DFT results

## PtMnO3 (Imm2)
DFT-r2SCAN results
formation energy per atom: -1.10 eV atom⁻¹